compound, case, theory, remark, "transition-state energy relative to that on the clean surface, both referenced to the gas phase [eV]"
the reaction Co(CH2CHCH2)(CO)3* → Co(CH2CHCH)(CO)3* + H* on Co/Si-terminated CoSi(100) precovered with 5.1 I per nm², 1.56 nm² cell, rev-vdW-DF2, this method missed its lab check on clean surfaces' barriers; it binds differently on the clean surface, 2.79
the reaction Co(CO)3(NO)* → Co(CO)2(NO)* + CO* on Al/Co-terminated CoAl(110) precovered with 2.2 CH3CH(CH2)CH3 per nm², 0.91 nm² cell, RPBE//rev-vdW-DF2, the saddle is mainly another motion than the bond's breaking; the clean surface's value is doubtful; it binds differently on the clean surface; the top lies below the separated reactants or products, 0.32
reaction CCHCHCHC* → CHCHCHC* + C* on Ru/Si-terminated CsCl-type RuSi(110) precovered with 14.4 Si per nm², surface cell area 0.97 nm², r2SCAN+rVV10//rev-vdW-DF2, "the same calculation in rev-vdW-DF2 missed its lab check on clean surfaces' barriers; the barrier may be too high, as the path starts above the reactants' lowest state; the surface itself rearranges; the layer rearranges into a higher form than its reference, and a lower one may exist", -0.96
"Al(CH3)3* → Al(CH3)2* + CH3* on the (110) face of RhAl, Al/Rh-terminated, with 5.9 Cl nm⁻² preadsorbed", surface cell area 1.01 nm², optB88-vdW//rev-vdW-DF2, "the same calculation in rev-vdW-DF2 missed its lab check on clean surfaces' barriers; the layer rearranges into a higher form than its reference, and a lower one may exist; the clean surface's value is doubtful", 0.66
reaction TiCpCl3* → TiCpCl2* + Cl* on Si-terminated C54-TiSi2(111) precovered with 13.9 H per nm², surface cell area 1.36 nm², optB88-vdW//rev-vdW-DF2, the same calculation in rev-vdW-DF2 missed its lab check on clean surfaces' barriers; the surface itself rearranges; may include a further rebuilding of the surface; it binds differently on the clean surface, 0.32
reaction Cu(hfac)(vtms)* → Cu(CF3C(O)CC(CF3)O)(vtms)* + H* on Al-terminated θ-CuAl2(001) precovered with 5.5 C2H5 per nm², "1.83 nm² cell, hfac: hexafluoroacetylacetonate, vtms: vinyltrimethylsilane, SiC5H12", optB88-vdW//rev-vdW-DF2, "the same calculation in rev-vdW-DF2 missed its lab check on clean surfaces' barriers; the surface itself rearranges; the layer rearranges into a higher form than its reference, and a lower one may exist; it binds differently on the clean surface", 4.04
reaction MoO2(acac)2* → MoO2(CH3C(O)CHC(CH2)O)(acac)* + H* on Mo(321) precovered with 5.4 Al per nm², "1.67 nm² cell, acac: acetylacetonate", r2SCAN+rVV10//rev-vdW-DF2, the same calculation in rev-vdW-DF2 missed its lab check on clean surfaces' barriers; the clean surface was searched harder than the layer, 0.87
reaction SiH3N(CH3)2* → N(CH3)2* + SiH3* on Si-terminated IrSi(011) (axes b < a < c) precovered with 7.6 Cl per nm², surface cell area 1.57 nm², rev-vdW-DF2, "this method missed its lab check on clean surfaces' barriers; the layer rearranges into a higher form than its reference, and a lower one may exist; it binds differently on the clean surface; the clean surface's value is doubtful", 2.74